amorphous InGaZnO4 of low density (5.24 g/cm³), Ga atom (bonded to 4 O; 2.82 Å from the defect) at an O vacancy holding one H (charge +1; as H on metal; the missing O was bonded to 1 In, 1 Ga and 1 Zn; nearest metals Zn at 1.8 Å, In at 2.0 Å, Ga at 2.8 Å, Zn at 3.0 Å and Zn at 3.3 Å) / r²SCAN (remark: such values missed their lab check; a learned potential made the glass; the structure isn't a minimum in HSE06) / ⁷¹Ga quadrupole coupling C_Q (eQV_zz/h) 29.9 MHz / EFG asymmetry parameter η 0.37
interstitial H near the Si(110)/SiO2 interface, within amorphous SiO2, 5.2 Å off interface 2, attached to 1 O in charge state q = +1, to 1 Si in charge state q = -1 / HSE06 (remark: one site in one model) / net spin magnetic moment in charge state +1 0.00 μ_B / shortest interatomic distance from the H atom to a bonded neighbour, O, charge state +1 0.989 Å / IAO charge of the H atom, charge state +1 0.44 e
the aqueous conversion of [Hg(C3H3O4)(OH)(H2O)2] (distorted seesaw, singlet, ligand bound by 1 carboxyl O, protonated at carboxyl O) to [Hg(C3H3O4)(OH)] (linear, singlet, ligand bound by 1 carboxyl O, protonated at carboxyl O), balanced by liquid water; ligand, in any protonation state: malonate / PBE0-D3(BJ)/SMD//B3LYP-D4 with no outer waters (remark: not checked against measurements) / standard Gibbs free energy change at 25 °C -18.5 kJ/mol
interstitial B at the coincidence interface of tetragonal MoSi2(110) with Ta-terminated WC-type TaN(0001), one solute atom per 0.71 nm², matched at 4:9 surface cells, rotated by 0.1°, TaN strained by 2.8% and 2.5% / r²SCAN (remark: not checked against measurements; an idealized interface, with no sites tried inside the TaN; the host has moments that may be an artifact; the conductor would break within itself first) / energy to move a solute from an interstitial site in bulk MoSi2 to the MoSi2 fracture surface (negative if bound) -1.92 eV
a-SiO2 (4.1 OH/nm²), MoCl5 adsorbed on a full inhibitor layer of butyltrihydroxysilane (bound by Si(nBu)(OH)3 + H* → SiC4H11O2* + H2O; 2.8 per nm²), 1.45 nm² supercell / optB88-vdW//r2SCAN+rVV10 (remark: not checked against measurements; one patch of a glass that a learned potential made; the slab has a lower form) / adsorption energy for molecular (undissociated) adsorption, negative if favourable -1.23 eV
HfZrO4 [Pc], Ti on Hf's site, polar orthorhombic phase, Hf and Zr in alternate (001) planes, charge +1, spin 1/2, about C1 symmetry, nucleus: O with 2 Hf at 2.06 to 2.12 Å and 1 Zr at 2.18 Å, 2.72 Å from the atom with the most spin / r2SCAN on HSE06 geometries (remark: a lower, rearranged state exists) / ¹⁷O quadrupole coupling constant 0.77 MHz / spin-up minus spin-down electron count in the atom's Voronoi cell 0.051 electrons
the gas-phase ligand exchange Rh(CH2CHCH2)3 + SiH3N(CH3)2 → Rh(CH2CHCH2)2(N(CH3)2) + SiH3CH2CHCH2 / ωB97X-D3(BJ) / entropy of reaction at 298 K and 1 bar 20.3 J/(mol K) / ΔZPVE from reactants to products -4.5 kJ/mol
monoclinic (P21/c) Hf0.5Zr0.5O2 with Ge on 25% of the cation sites, stress-free, one quasi-random Hf12Zr12Ge8O64 cell / LDA (remark: not checked against measurements; the monoclinic phase is strongly distorted) / average ion-clamped dielectric constant ε∞ 5.05
Si(110) surface with all other surface sites capped by H, reaction Si2H6(g) → Si2H5* + H* (dissociative adsorption) at two bonded surface atoms (bare Si and bare Si), 1.25 nm² surface cell / r2SCAN+rVV10 / R(Si-Si) in the transition-state geometry, new bond 2.90 Å / TS distance between the H and Si atoms that become bonded 1.59 Å / TS bond length of the Si–H bond that is cleaved 1.73 Å / lower bound on the imaginary frequency of the transition state 152 cm-1
amorphous Si3N4 with surface densities of 4.3 NH2 and 4.3 NH per nm², reaction Mo(CO)6 → MoC6O6(NH2)* (in which the surface's Si-N bond parts, with what it took from the surface in brackets), 1.16 nm² supercell / r2SCAN+rVV10 (remark: not checked against measurements; its edge-sharing tetrahedra may be unusually reactive; one patch of a glass that a learned potential made; the slab has a lower form) / energy of the adsorbed products relative to the separated reactants, with surface annealing -0.60 eV
gas-phase abstraction Ir(EtCp)(cod) + H → Ir(cyclo[C(CH2CH2)CHCHCHCH])(cod) + H2, cod: 1,5-cyclooctadiene / PW6B95-D3(BJ)//ωB97X-D3(BJ) (remark: the same calculation in ωB97M-V missed its lab check on activation energies) / enthalpic barrier at 298 K from infinitely separated reactants along the doublet reaction path 28.7 kJ/mol
clean TiN(100) vs. a-SiO2 with 4.1 OH/nm², initial uptake of MoCl5 after the inhibitor acetylacetone (enol) (100 Pa; a full layer wherever it stays), 10 Pa precursor partial pressure / transition-state theory on optB88-vdW//r2SCAN+rVV10 (no better than guessing on published processes) (remark: r2SCAN+rVV10 missed its lab check on sticking probabilities; first steps on ideal surfaces, not a film's selectivity; one patch of a glass that a learned potential made; the slab has a lower form; this approach missed its lab check on selectivity; uptake on SiO2 may be too low; uptake on TiN(100) may be too high) / log₁₀(r(TiN(100))/r(SiO2)), T = 250 °C 0.0
cleavage of the AlF(OH)–OH bond in gas-phase AlF(OH)2 / CCSD(T)//ωB97X-D3(BJ) (remark: not checked against measurements) / dissociation energy at 0 K 5.53 eV
gaseous HfF(NH2), name: amidofluorohafnium / PBE0-D3(BJ)//ωB97X-D3(BJ) (remark: not checked against measurements; the spin-orbit correction may lower a closed shell slightly too much) / vertical ionization energy 7.06 eV / adiabatic ionization energy 6.73 eV / electron affinity at the fixed neutral geometry 0.46 eV / adiabatic electron affinity (EA_a) 0.49 eV
clean Cu2O(111) slab, Hf atom (in Cl3Hf; bonded to 3 Cl, and to 2 O of the surface) of the adsorbed product of the step HfCl4 → HfCl3* + Cl*, surface coverage 0.81 nm⁻² / HSE06 ΔSCF on r2SCAN+rVV10 geometries (remark: not checked against measurements; another termination may be more stable; the surface is metastable, as it has a lower form; the product may have lower forms; less sure, as electrons probably drifted into a level that the hole pulls down; less sure for a transition metal in a compound) / Hf 4f7/2 BE shift from Hf with 4 bonded Cl neighbors in HfCl4 vapor -2.56 eV
silicon-doped GaAs (F-43m) with a dopant concentration of 6.9×10²⁰ atoms/cm³ (3.12% of the gallium replaced), periodic dopants in the neutral charge state, lattice vectors of the r2SCAN-relaxed undoped host, spin-orbit effects omitted / TASK on r2SCAN geometries (remark: the same calculation in HSE06 missed its lab check) / optical band gap widening of the undoped host with the same number of electrons in the rigid-band model 0.728 eV / optical effective mass of the undoped host in the rigid-band approximation at the same electron concentration 0.209 m_e / unscreened plasma energy of the undoped host in the rigid-band approximation at the same electron concentration 2.13 eV
Cu–Rh pair (neutral atoms, isolated), lowest electronic state found, positive when Rh carries the partial positive charge / scalar-relativistic r2SCAN / permanent dipole moment (PDM) at R = 0.3 Å -0.69 D / permanent dipole moment (PDM) at R = 0.35 Å 0.35 D / permanent dipole moment (PDM) at R = 0.4 Å 0.90 D / permanent dipole moment (PDM) at R = 0.45 Å 1.66 D / permanent dipole moment (PDM) at R = 0.5 Å 1.21 D / permanent dipole moment (PDM) at R = 0.6 Å 3.89 D
Al2O3 [R-3c], α-Al2O3 structure type, shear plane (0001), shear direction [2-1-10], other σij = 0 / HSE06 on r2SCAN geometries (remark: on a coarse k-mesh that may miss the band edges) / bandgap at the r2SCAN peak stress 7.23 eV
SiC [F-43m], Ga_Si at the (110) APB, after a lateral shift from the ideal structure, charge state -1 / r²SCAN (remark: not checked against measurements; the reference site may not be converged) / E_seg at the site nearest the fault plane, negative for binding 0.159 eV / minimum segregation energy among sites near the fault, negative if attractive -0.076 eV
amorphous multicomponent oxide with In, Ga and Zn cations in a mole ratio of 3:1:1, O atom (neighbours Zn at 1.96 Å (which has 4 O), Zn at 2.06 Å (5 O), In at 2.08 Å (5 O), Zn at 2.14 Å (4 O)), undefected host, quenched structure no. 4, broadening width 1 eV, energies corrected to reproduce the experimental peak in ZnO / LAK with a full core hole on r2SCAN geometries (remark: such values missed their lab check; a learned potential made the glass) / O K-edge onset energy (σ = 0.25 Mb) 531.17 eV / normalized first moment of the O K-edge XAS spectrum over 528–548 eV 538.44 eV / X-ray absorption peak energy Ep (O K edge, 1st of 4 peaks) 534.1 eV / O K-edge XAS peak position (peak 2 of 4) 537.0 eV / oxygen K-edge NEXAFS peak position (3rd peak out of 4) 540.8 eV / energy of the 4th of 4 peaks in the oxygen K-edge X-ray absorption spectrum 544.8 eV
ScAg4 [I4/m], r²SCAN geometry / PBEsol / ρ₀λ product along a (constant mean free path approximation) 16.8 ×10⁻¹⁶ Ω m² / ρλ along the c axis at constant λ 15.3 ×10⁻¹⁶ Ω m² / ρλ product (constant mean free path, from the direction-averaged conductivity) 16.2 ×10⁻¹⁶ Ω m²
otherwise adsorbate-free AlAs(110) surface, reaction PH3(g) + CH3* → PH2* + CH4(g) (exchange with a surface group; the molecule's H atom bonds to the surface group's C atom, and the rest of the molecule stays on the surface) at a surface Al atom, next to an H-covered As atom, in-plane cell area 1.36 nm² / transition-state theory on HSE06-D3(BJ)//r2SCAN+rVV10 (remark: not checked against measurements) / log10(rate/s⁻¹) per free site from the gas at 1 Torr, 400 °C 2.6 / log10(rate/s⁻¹) per free site from the gas at 1 Torr, 550 °C 2.5 / log10(rate/s⁻¹) per free site from the gas at 1 Torr, 700 °C 2.4 / log10 of the rate coefficient in s⁻¹ for crossing the barrier out of the adsorbed state at 400 °C 4.0 / log10 of the rate coefficient in s⁻¹ for crossing the barrier out of the adsorbed state at 550 °C 5.5 / log10 of the rate coefficient in s⁻¹ for crossing the barrier out of the adsorbed state at 700 °C 6.4
the gas-phase dissociative electron attachment e⁻ + IMe → C5H7N2 (SMILES [CH2]n1[c-][n+](C)cc1) + H⁻, parent molecule: 1,3-dimethylimidazol-2-ylidene / ωB97M-V//ωB97X-D3(BJ) (remark: not checked against measurements) / thermodynamic energy threshold E_thr at 0 K 3.28 eV
Mo((CH3)3CN)2(N(CH3)2)2 adsorbed on Mo(110) / rev-vdW-DF2 (remark: this method missed its lab check) / adsorption energy ΔE_ads (exothermic negative) -4.68 eV / energy of formation from Mo(s), CH4(g), NH3(g) and H2(g) 5.84 eV